## monoclinic SnCdSiO₅ (#15)
DFT-r2SCAN results
cell parameter a: 6.763 Å
b-axis length: 8.711 Å
unit-cell parameter c: 7.271 Å

## hexagonal Al₃FeZr₃Si₂ (#189)
DFT-r2SCAN results
cell parameter a: 6.596 Å
unit-cell parameter c: 3.930 Å
density ρ: 5.232 g/cm^3
mean distance to the closest neighbouring atom: 2.562 Å
smallest interatomic separation: 2.506 Å

## tetragonal Rh₅FeTi₂B₂ (#127), neutral missing Rh atom (4-fold site), 40-site supercell
DFT-r2SCAN results
mean outward displacement of first-shell atoms from the defect site: -0.090 Å
largest displacement of a host atom: 0.152 Å

## AlGa2Se3 (P-1)
DFT (LDA) results
E_f: -0.60 eV/atom

## Ti2V4W3 (P-3m1), (10-10) surface, 11.3 Å film
DFT-HSE06 results
remark: doubtful: it includes the strain energy of another functional's geometry
surface energy: 3.02 J/m^2

## Sb4SiSe8 (F-43m)
MACE-MPA-0 (machine-learned potential) results
E_f: -0.27 eV/atom

## triclinic Ag₃Co₄Ru (#1)
DFT-HSE06 results
magnetic moment per atom: 1.05 μ_B/atom

## rhombohedral ordered Mg₀.₄Cd₀.₆S₀.₂Se₀.₈ (#160), (11-20)-oriented surface, 4.2 Å thick
TASK results
ionization energy: 6.31 eV

## CoPtGe, (010)-oriented slab, around 9 Å in thickness, indices relative to the ordered structure's axes
DFT-PBEsol results
E_vac − EF: 5.02 eV

## monoclinic Sn₅Co₂Lu₂La₂ (#8)
DFT (LDA) results
average DOS within approximately ±0.4 eV of the Fermi level: 0.708 states/eV per atom

## Ni3Bi2Te2 (C2/m), (110) surface, 11.3 Å film
PET-OMat-S (machine-learned potential) results
surface energy: 0.53 J/m^2

## monoclinic In₃Au₈ (#12), Sn incorporated on the In sublattice (next to 11 Au and 1 In), 1 of 9 replaced
HSE12 results
average DOS within approximately ±0.4 eV of the Fermi level: 0.229 states/eV per atom